Calculated properties

A neutral sulfur vacancy (VS) (site 2 of 5) in Mg2Pb4S5Se (space group Pmm2) (vs. pure elements, 24 atoms/cell) was studied in PET-OMAD-S (machine-learned potential), where its E_form equals 2.45 eV. Within r2SCAN+D3(BJ), Ga2SeS (space group Cm) is found to have a calculated bandgap energy of 1.76 eV.